Simulation summary

r2SCAN+rVV10 predicts that the etch step (*Si)2(*SiCl)Si• + SF4(g) → (*Si)2(*SiCl)SiF + SF3(g) (the dangling bond taking F from SF4) on Si(100)-(2×1), with one Cl on each dimer atom (1.18 nm² cell) has a length of the new Si-F bond in the product of 1.60 Å.
HSE06 on r2SCAN geometries gives an extra Al atom in amorphous sp²-bonded BN (charge +1, Fermi level at mid-gap, mean over cells' lowest sites) (remark: not checked against measurements; the glass is a bond-switching model) a solution energy (against a free Al atom) of -6.96 eV.
dielectric-dependent range-separated hybrid r2SCAN predicts that Sb_ad on free-standing ML 2H-MoSe2 has a most stable charge with Fermi level in mid gap of 0.00 e, a highest stable charge of 1 e and a lowest stable charge of -1 e.
HSE06 on r2SCAN+rVV10 geometries gives antipolar orthorhombic (Pbca) ZrO2 doped with 3.12 cat.% Sr, charge-compensated by oxygen vacancies on 1.56% of the O sites (Zr31SrO63 SQS supercell, one configuration, matched to the polar phase's (111) plane at +1% biaxial strain, own lowest-energy orientation) (remark: not checked against measurements) a calculated band gap (counting any defect levels) of 5.3 eV.
RPBE//rev-vdW-DF2 predicts that C atom detachment from a C6* chain to give CCCCC* + C* on Rh(111) (chain-C6: a chain of bare carbon atoms) has an activation barrier from the adsorbed reactant of 1.29 eV.
r2SCAN ΔSCF on r2SCAN+rVV10 geometries gives a C atom (bonded to H, O and 2 C) of intact adsorbed iPrOH on clean (0001) surface of ruthenium (adsorption density 0.99 nm⁻²) a core-level C 1s binding energy (from the Fermi level, calibrated to one measured line) of 286.29 eV.
TASK predicts that δ′-Al3Li in Pm-3m (remark: not checked against measurements) has a ballistic conductance per area (across the (001) plane) of 0.860 ×10¹⁵ S/m², a ballistic conductance per area (across the (110) plane) of 0.865 ×10¹⁵ S/m², a ballistic conductance per area (across the (111) plane) of 0.843 ×10¹⁵ S/m² and a ballistic conductance per area (mean over all planes) of 0.861 ×10¹⁵ S/m².
TASK predicts that an O vacancy with added 2 H near the interface of SiO2 on the polar faces of 4H-SiC (0.9 Å into a-SiO2 from interface 1 (a-SiO2 on Si-face (0001) 4H-SiC)) (remark: one site in one model; the passivant doesn't stay bonded at the defect; the same calculation in HSE06 missed its lab check) has a transition level above valence band of 4H-SiC (+2/0) of 0.47 eV.